When a (010)-cut slab of Cu2SnS3 (with a thickness of about 11 Å, orientation given in the ordered crystal's own axes) is calculated with PBEsol, the electronic DOS in a window of about ±0.2 eV centered on the Fermi energy is 0.039 states/eV per atom.

When a (11-20)-oriented CrNbCN surface (R3m, no. 160) (film thickness 9.2 Å) is calculated with HSE12s, the electronic DOS in a window of about ±0.2 eV centered on the Fermi energy is 0.114 states/eV per atom, the spin polarization near EF is 20.88 % and the largest on-site spin moment is 2.480 Bohr magnetons.

We ran TM on a (110)-oriented CuAlGe surface (F-43m, no. 216) (film thickness 8.1 Å) and found that its electronic DOS in a window of about ±0.2 eV centered on the Fermi energy is 0.279 states/eV per atom.

When a (001)-oriented Fe2Pd7 surface (Fmmm, no. 69) (film thickness 11.6 Å) is calculated with PBEsol, the electronic DOS in a window of about ±0.2 eV centered on the Fermi energy is 0.810 states/eV per atom, the spin polarization near EF is -43.57 % and the largest on-site spin moment is 3.404 Bohr magnetons.